Relaxed structures from a DFT study of the reaction H2Se(g) → SeH* + H* (dissociative adsorption) at the two atoms of one dimer (bare Ge and bare Ge) on clean Ge(001)-2×1

They can include metastable forms and reference structures, such as a clean host or a free molecule. Learned potentials proposed many of the starting structures, and made any amorphous part.

A slab (Ge112H34Se), relaxed in r2SCAN+rVV10 with the first 64 atoms held:
147
Lattice="16.001 0 0 0 16.001 0 0 0 25" pbc="T T F"
H 2 0.829 6
H 6 0.829 6
H 10.001 0.829 6
H 14.001 0.829 6
H 2 3.171 6
H 6 3.171 6
H 10.001 3.171 6
H 14.001 3.171 6
H 2 4.829 6
H 6 4.829 6
H 10.001 4.829 6
H 14.001 4.829 6
H 2 7.171 6
H 6 7.171 6
H 10.001 7.171 6
H 14.001 7.171 6
H 2 8.83 6
H 6 8.83 6
H 10.001 8.83 6
H 14.001 8.83 6
H 2 11.172 6
H 6 11.172 6
H 10.001 11.172 6
H 14.001 11.172 6
H 2 12.83 6
H 6 12.83 6
H 10.001 12.83 6
H 14.001 12.83 6
H 2 15.172 6
H 6 15.172 6
H 10.001 15.172 6
H 14.001 15.172 6
Ge 2 2 7
Ge 6 2 7
Ge 10.001 2 7
Ge 14.001 2 7
Ge 2 6 7
Ge 6 6 7
Ge 10.001 6 7
Ge 14.001 6 7
Ge 2 10.001 7
Ge 6 10.001 7
Ge 10.001 10.001 7
Ge 14.001 10.001 7
Ge 2 14.001 7
Ge 6 14.001 7
Ge 10.001 14.001 7
Ge 14.001 14.001 7
Ge 0 2 8.414
Ge 4 2 8.414
Ge 8.001 2 8.414
Ge 12.001 2 8.414
Ge 0 6 8.414
Ge 4 6 8.414
Ge 8.001 6 8.414
Ge 12.001 6 8.414
Ge 0 10.001 8.414
Ge 4 10.001 8.414
Ge 8.001 10.001 8.414
Ge 12.001 10.001 8.414
Ge 0 14.001 8.414
Ge 4 14.001 8.414
Ge 8.001 14.001 8.414
Ge 12.001 14.001 8.414
Ge 4.068 -0.001 9.827
Ge 7.987 0.002 9.825
Ge 12.057 0 9.826
Ge 15.988 0 9.825
Ge 4.018 4 9.827
Ge 7.942 4.002 9.826
Ge 12.012 4 9.825
Ge 15.937 4.001 9.824
Ge 4.066 8.001 9.825
Ge 7.978 7.996 9.817
Ge 12.057 8 9.822
Ge 15.989 7.999 9.822
Ge 4.018 12.001 9.825
Ge 7.939 12.003 9.822
Ge 12.011 12.001 9.822
Ge 15.939 12.002 9.821
Ge 2.035 0 11.144
Ge 1.969 3.999 11.143
Ge 2.033 8 11.143
Ge 10.016 7.993 11.132
Ge 1.97 12.001 11.139
Ge 9.967 12.006 11.142
Ge 9.972 4 11.153
Ge 10.026 15.998 11.151
Ge 14.029 0.002 11.327
Ge 5.976 4.001 11.334
Ge 13.969 4 11.33
Ge 6.031 8.004 11.335
Ge 14.03 7.997 11.32
Ge 5.975 12.002 11.332
Ge 13.972 12.005 11.321
Ge 6.035 15.996 11.338
Ge 2.004 2 12.536
Ge 10.003 2 12.54
Ge 2.005 6 12.532
Ge 10.008 6.005 12.538
Ge 2.002 10.003 12.53
Ge 9.992 9.989 12.499
Ge 2.006 13.998 12.531
Ge 10.016 14.003 12.536
Ge 6.01 1.999 12.795
Ge 14 2 12.79
Ge 6.011 6.002 12.797
Ge 14.003 6.003 12.79
Ge 6.015 10.006 12.799
Ge 14 9.998 12.767
Ge 6.021 13.995 12.805
Ge 13.997 14.003 12.787
Ge 11.884 9.881 14.035
Ge 3.92 1.873 14.128
Ge 11.917 1.874 14.135
Ge 0.087 2.128 14.126
Ge 8.096 2.128 14.14
Ge 0.09 5.868 14.125
Ge 8.102 5.875 14.138
Ge 3.919 6.13 14.128
Ge 11.923 6.137 14.139
Ge 3.914 9.875 14.127
Ge 0.079 10.121 14.113
Ge 8.111 10.153 14.131
Ge 0.085 13.877 14.116
Ge 8.116 13.854 14.145
Ge 3.916 14.13 14.13
Ge 11.903 14.128 14.107
Ge 0.989 0 14.913
Ge 3.017 4.001 14.915
Ge 11.017 4.004 14.929
Ge 0.987 7.997 14.909
Ge 8.999 8.016 14.905
Ge 3.012 12.002 14.932
Ge 9.004 15.995 14.911
Ge 11.135 11.99 15.065
Ge 3.378 0.002 15.74
Ge 0.625 3.998 15.74
Ge 8.627 4.002 15.75
Ge 3.375 8.003 15.738
Ge 11.391 8.049 15.693
Ge 0.603 11.998 15.717
Ge 11.389 15.991 15.731
Ge 8.653 11.994 15.786
H 13.738 11.719 16.83
H 12.241 10.281 17.292
Se 12.367 11.761 17.39

A slab (Ge112H34Se), relaxed in r2SCAN+rVV10 with the first 64 atoms held:
147
Lattice="16.001 0 0 0 16.001 0 0 0 25" pbc="T T F"
H 2 0.829 6
H 6 0.829 6
H 10.001 0.829 6
H 14.001 0.829 6
H 2 3.171 6
H 6 3.171 6
H 10.001 3.171 6
H 14.001 3.171 6
H 2 4.829 6
H 6 4.829 6
H 10.001 4.829 6
H 14.001 4.829 6
H 2 7.171 6
H 6 7.171 6
H 10.001 7.171 6
H 14.001 7.171 6
H 2 8.83 6
H 6 8.83 6
H 10.001 8.83 6
H 14.001 8.83 6
H 2 11.172 6
H 6 11.172 6
H 10.001 11.172 6
H 14.001 11.172 6
H 2 12.83 6
H 6 12.83 6
H 10.001 12.83 6
H 14.001 12.83 6
H 2 15.172 6
H 6 15.172 6
H 10.001 15.172 6
H 14.001 15.172 6
Ge 2 2 7
Ge 6 2 7
Ge 10.001 2 7
Ge 14.001 2 7
Ge 2 6 7
Ge 6 6 7
Ge 10.001 6 7
Ge 14.001 6 7
Ge 2 10.001 7
Ge 6 10.001 7
Ge 10.001 10.001 7
Ge 14.001 10.001 7
Ge 2 14.001 7
Ge 6 14.001 7
Ge 10.001 14.001 7
Ge 14.001 14.001 7
Ge 0 2 8.414
Ge 4 2 8.414
Ge 8.001 2 8.414
Ge 12.001 2 8.414
Ge 0 6 8.414
Ge 4 6 8.414
Ge 8.001 6 8.414
Ge 12.001 6 8.414
Ge 0 10.001 8.414
Ge 4 10.001 8.414
Ge 8.001 10.001 8.414
Ge 12.001 10.001 8.414
Ge 0 14.001 8.414
Ge 4 14.001 8.414
Ge 8.001 14.001 8.414
Ge 12.001 14.001 8.414
Ge 4.066 0 9.825
Ge 7.992 0.001 9.827
Ge 12.059 -0.001 9.828
Ge 15.987 0 9.827
Ge 4.017 4 9.825
Ge 7.944 4.002 9.828
Ge 12.014 4.001 9.826
Ge 15.938 4.001 9.826
Ge 4.061 8 9.824
Ge 7.975 7.994 9.814
Ge 12.057 7.999 9.822
Ge 15.989 7.999 9.821
Ge 4.014 12.001 9.824
Ge 7.938 12.004 9.821
Ge 12.012 12.001 9.822
Ge 15.939 12.003 9.822
Ge 2.034 0.001 11.145
Ge 1.971 3.999 11.144
Ge 2.031 8.001 11.145
Ge 10.013 7.989 11.127
Ge 1.968 12.001 11.143
Ge 9.967 12.011 11.141
Ge 9.975 4 11.156
Ge 10.03 15.992 11.159
Ge 6.035 -0.002 11.332
Ge 5.975 4 11.333
Ge 13.97 4 11.334
Ge 6.028 8 11.328
Ge 14.031 7.998 11.32
Ge 5.972 12.004 11.327
Ge 13.972 12.008 11.324
Ge 14.028 15.999 11.334
Ge 2.004 2.001 12.536
Ge 10.005 1.999 12.542
Ge 2.006 6 12.533
Ge 10.014 6.008 12.543
Ge 1.998 10.001 12.535
Ge 9.981 9.988 12.484
Ge 2.006 14 12.534
Ge 10.025 13.997 12.552
Ge 6.008 2 12.793
Ge 14.003 2 12.794
Ge 6.007 6.002 12.794
Ge 14.009 6.006 12.793
Ge 6.005 10.003 12.784
Ge 14.005 10 12.766
Ge 6.016 14 12.795
Ge 13.997 14.001 12.801
Ge 11.875 9.888 14.009
Ge 3.919 1.874 14.129
Ge 11.917 1.875 14.137
Ge 0.09 2.127 14.129
Ge 8.094 2.128 14.138
Ge 0.095 5.87 14.128
Ge 8.099 5.876 14.136
Ge 3.917 6.131 14.129
Ge 11.929 6.136 14.146
Ge 3.916 9.876 14.124
Ge 0.079 10.128 14.125
Ge 8.096 10.151 14.112
Ge 0.091 13.872 14.124
Ge 8.104 13.861 14.136
Ge 3.921 14.132 14.127
Ge 11.909 14.117 14.141
Ge 3.017 4.002 14.916
Ge 11.015 4.005 14.934
Ge 0.989 8.002 14.91
Ge 8.981 8.021 14.899
Ge 3.018 12.005 14.919
Ge 0.991 15.999 14.915
Ge 8.998 15.996 14.912
Ge 11.113 11.974 15.083
Ge 3.381 0.001 15.739
Ge 0.627 3.999 15.742
Ge 8.624 4.003 15.746
Ge 3.377 8.006 15.737
Ge 11.374 8.069 15.666
Ge 0.622 12.001 15.735
Ge 11.381 15.997 15.739
Ge 8.631 11.991 15.759
H 11.965 9.989 17.13
Se 12.214 11.461 17.413
H 10.959 11.556 18.175

A slab (Ge112H34Se), relaxed in r2SCAN+rVV10 with the first 64 atoms held:
147
Lattice="16.001 0 0 0 16.001 0 0 0 25" pbc="T T F"
H 2 0.829 6
H 6 0.829 6
H 10.001 0.829 6
H 14.001 0.829 6
H 2 3.171 6
H 6 3.171 6
H 10.001 3.171 6
H 14.001 3.171 6
H 2 4.829 6
H 6 4.829 6
H 10.001 4.829 6
H 14.001 4.829 6
H 2 7.171 6
H 6 7.171 6
H 10.001 7.171 6
H 14.001 7.171 6
H 2 8.83 6
H 6 8.83 6
H 10.001 8.83 6
H 14.001 8.83 6
H 2 11.172 6
H 6 11.172 6
H 10.001 11.172 6
H 14.001 11.172 6
H 2 12.83 6
H 6 12.83 6
H 10.001 12.83 6
H 14.001 12.83 6
H 2 15.172 6
H 6 15.172 6
H 10.001 15.172 6
H 14.001 15.172 6
Ge 2 2 7
Ge 6 2 7
Ge 10.001 2 7
Ge 14.001 2 7
Ge 2 6 7
Ge 6 6 7
Ge 10.001 6 7
Ge 14.001 6 7
Ge 2 10.001 7
Ge 6 10.001 7
Ge 10.001 10.001 7
Ge 14.001 10.001 7
Ge 2 14.001 7
Ge 6 14.001 7
Ge 10.001 14.001 7
Ge 14.001 14.001 7
Ge 0 2 8.414
Ge 4 2 8.414
Ge 8.001 2 8.414
Ge 12.001 2 8.414
Ge 0 6 8.414
Ge 4 6 8.414
Ge 8.001 6 8.414
Ge 12.001 6 8.414
Ge 0 10.001 8.414
Ge 4 10.001 8.414
Ge 8.001 10.001 8.414
Ge 12.001 10.001 8.414
Ge 0 14.001 8.414
Ge 4 14.001 8.414
Ge 8.001 14.001 8.414
Ge 12.001 14.001 8.414
Ge 4.064 0 9.825
Ge 12.058 0 9.825
Ge 15.988 0 9.824
Ge 4.016 4 9.825
Ge 7.94 4 9.822
Ge 12.012 4 9.823
Ge 15.939 4.001 9.823
Ge 4.064 8 9.825
Ge 7.983 8.004 9.821
Ge 12.058 8 9.825
Ge 15.988 8.001 9.825
Ge 4.015 12 9.825
Ge 7.94 12.001 9.826
Ge 12.013 12 9.825
Ge 15.937 12.001 9.825
Ge 7.983 15.998 9.821
Ge 2.033 0 11.146
Ge 1.97 3.999 11.143
Ge 9.969 3.998 11.144
Ge 2.033 8 11.146
Ge 10.022 8.002 11.143
Ge 1.969 12 11.145
Ge 10.022 15.998 11.142
Ge 9.972 11.999 11.151
Ge 6.032 0.001 11.331
Ge 14.03 -0.001 11.327
Ge 5.974 4.001 11.328
Ge 13.972 4.001 11.325
Ge 6.032 7.999 11.331
Ge 14.03 8.001 11.327
Ge 5.973 12.001 11.332
Ge 13.968 12.001 11.332
Ge 2.004 2.001 12.535
Ge 10.007 1.991 12.522
Ge 2.004 5.998 12.533
Ge 10.008 6.007 12.519
Ge 2.002 10.001 12.536
Ge 10.004 9.998 12.538
Ge 2.002 14 12.534
Ge 10.004 14.001 12.536
Ge 6.013 2.002 12.791
Ge 14.003 2 12.784
Ge 6.013 5.999 12.792
Ge 14.003 6.001 12.787
Ge 6.005 10 12.792
Ge 14.001 9.999 12.791
Ge 6.005 14.002 12.793
Ge 14.001 14.003 12.793
Ge 3.921 1.873 14.127
Ge 11.897 1.876 14.084
Ge 0.087 2.127 14.126
Ge 8.102 2.144 14.128
Ge 0.088 5.872 14.125
Ge 8.105 5.86 14.125
Ge 3.92 6.131 14.126
Ge 11.896 6.128 14.085
Ge 3.918 9.874 14.129
Ge 11.917 9.874 14.136
Ge 0.087 10.129 14.13
Ge 8.092 10.13 14.134
Ge 0.089 13.871 14.129
Ge 8.095 13.874 14.132
Ge 3.916 14.131 14.128
Ge 11.916 14.133 14.135
Ge 0.989 -0.001 14.914
Ge 8.993 0.01 14.903
Ge 3.022 4.002 14.919
Ge 0.988 8 14.913
Ge 8.994 7.996 14.903
Ge 3.017 12.003 14.916
Ge 11.013 12.003 14.925
Ge 11.103 4.002 15.049
Ge 3.379 0.003 15.739
Ge 11.38 0.025 15.716
Ge 0.628 4 15.736
Ge 3.378 8.001 15.738
Ge 11.38 7.982 15.717
Ge 0.625 12 15.74
Ge 8.622 12.002 15.744
Ge 8.63 4.003 15.763
Se 12.363 3.979 17.387
H 11.579 2.847 17.907
H 11.458 4.951 18.02
